crystal & symmetry & system & method & remark & result \\
\hline
Sc$_{10}$Ge$_{3}$Si$_{3}$ & P$\bar{6}$2m & - & rev-vdW-DF2 & - & density of electronic states g(E) within roughly 0.4 eV on either side of the Fermi level 0.687 states/eV per atom \\
HfTi$_{2}$Nb$_{3}$C$_{5}$N & Cm & strained +2.25% in shear between [001] and [010] & r2SCAN & - & density of electronic states g(E) within roughly 0.4 eV on either side of the Fermi level 0.283 states/eV per atom; strain energy E$_{s}$ 3.831 meV per atom; τ 4.940 GPa \\
zirconium niobium nitride Zr$_{6}$NbN$_{7}$ & R$\bar{3}$m & biaxially strained by -1.5% in the (0001) plane & PBE & - & density of electronic states g(E) within roughly 0.4 eV on either side of the Fermi level 0.329 states/eV per atom \\
magnesium copper oxide Mg$_{5}$CuO$_{6}$ & Cmmm & pressure: 5 GPa & r2SCAN & - & density of electronic states g(E) within roughly 0.4 eV on either side of the Fermi level 0.097 states/eV per atom; spin polarization near E$_{F}$ -71.04 %; maximum local spin moment 0.613 Bohr magnetons \\
tantalum vanadium oxide TaVO$_{4}$ & P2$_{1}$/c & - & PBEsol & - & density of electronic states g(E) within roughly 0.4 eV on either side of the Fermi level 0.367 states/eV per atom; spin polarization near E$_{F}$ 89.77 % \\
Hf$_{3}$Ta$_{2}$S$_{6}$Se$_{4}$ & P3m1 & biaxially strained by -1.2% in the (0001) plane & r2SCAN & - & density of electronic states g(E) within roughly 0.4 eV on either side of the Fermi level 0.266 states/eV per atom \\
hafnium niobium titanium carbide Hf$_{2}$NbTi$_{3}$C$_{6}$ & C2/m & biaxially strained by -3.6% in the (001) plane, cell otherwise fixed & SCAN & - & density of electronic states g(E) within roughly 0.4 eV on either side of the Fermi level 0.184 states/eV per atom \\
Ti$_{8}$CN$_{3}$ & C222 & biaxially strained by +2.4% in the (001) plane & PBEsol & - & density of electronic states g(E) within roughly 0.4 eV on either side of the Fermi level 0.514 states/eV per atom; strain energy E$_{s}$ 12.78 meV per atom; average of the two in-plane principal stresses (tension taken as positive) 6.848 GPa \\
nickel oxide & - & nanosheet & PBEsol & - & density of electronic states g(E) within roughly 0.4 eV on either side of the Fermi level 0.963 states/eV per atom; spin polarization near E$_{F}$ -49.17 %; maximum local spin moment 0.844 Bohr magnetons \\
Ruddlesden–Popper Sr$_{3}$V$_{2}$O$_{7}$ & - & +2% [001] uniaxial strain, lateral dimensions fixed & PBEsol & - & density of electronic states g(E) within roughly 0.4 eV on either side of the Fermi level 0.308 states/eV per atom; strain energy E$_{s}$ 3.523 meV per atom; applied uniaxial stress (σ > 0 for tension) 4.981 GPa \\
zirconium tantalum silicide ZrTaSi$_{2}$ & Pmc2$_{1}$ & - & PBEsol & - & density of electronic states g(E) within roughly 0.4 eV on either side of the Fermi level 0.442 states/eV per atom \\
Lu-Co-Sn compound Lu$_{4}$CoSn$_{8}$ & Pmm2 & biaxially strained by +1% in the (001) plane, cell otherwise fixed & PBEsol & - & density of electronic states g(E) within roughly 0.4 eV on either side of the Fermi level 0.508 states/eV per atom; strain energy E$_{s}$ 2.290 meV per atom; average of the two in-plane principal stresses (tension taken as positive) 1.679 GPa \\
Zr-Ni-Ag-Ga compound Zr$_{2}$Ni$_{8}$AgGa & R3m & biaxially strained by -3% in the (0001) plane & TPSS & - & density of electronic states g(E) within roughly 0.4 eV on either side of the Fermi level 0.737 states/eV per atom \\
Ti$_{12}$BCSi$_{4}$ & P$\bar{6}$2m & biaxially strained by +1.6% in the (0001) plane & PBE & - & density of electronic states g(E) within roughly 0.4 eV on either side of the Fermi level 0.638 states/eV per atom; strain energy E$_{s}$ 6.721 meV per atom; average of the two in-plane principal stresses (tension taken as positive) 4.559 GPa \\
Pd3P & Pnma & -0.8% uniaxial strain along [010] & revTPSS & - & density of electronic states g(E) within roughly 0.4 eV on either side of the Fermi level 0.383 states/eV per atom \\
Ti & Fm-3m & - & PW91 & - & density of electronic states g(E) within roughly 0.4 eV on either side of the Fermi level 1.634 states/eV per atom \\
Pt$_{8}$Ge$_{3}$Si$_{5}$ & Pm & - & revTPSS & - & density of electronic states g(E) within roughly 0.4 eV on either side of the Fermi level 0.275 states/eV per atom \\
HfGe & Cmcm & - & PBE & - & density of electronic states g(E) within roughly 0.4 eV on either side of the Fermi level 0.348 states/eV per atom \\
PdNi5Al6 & C2/m & +1.5% biaxial strain in the (010) plane, other dimensions held & SCAN & - & density of electronic states g(E) within roughly 0.4 eV on either side of the Fermi level 0.408 states/eV per atom \\
CoMn & P-3m1 & - & PBEsol & doubtful & density of electronic states g(E) within roughly 0.4 eV on either side of the Fermi level 1.339 states/eV per atom; maximum local spin moment 1.111 Bohr magnetons; spin polarization near E$_{F}$ 2.99 % \\
Ca-Cu compound Ca$_{2}$Cu & Pnma & [100] axis strained uniaxially by +3.6% & r2SCAN & - & density of electronic states g(E) within roughly 0.4 eV on either side of the Fermi level 0.736 states/eV per atom \\
indium silver oxide InAgO & Cmme & - & PBEsol & - & density of electronic states g(E) within roughly 0.4 eV on either side of the Fermi level 0.134 states/eV per atom \\
TiMoSi4 & Cmme & - & PBE & doubtful & density of electronic states g(E) within roughly 0.4 eV on either side of the Fermi level 0.354 states/eV per atom \\
cubic Mn3Ga & Fm-3m & no spin & WC & - & density of electronic states g(E) within roughly 0.4 eV on either side of the Fermi level 1.658 states/eV per atom; energy referenced to the solution from a ferromagnetic initial guess 68.02 meV per Mn atom \\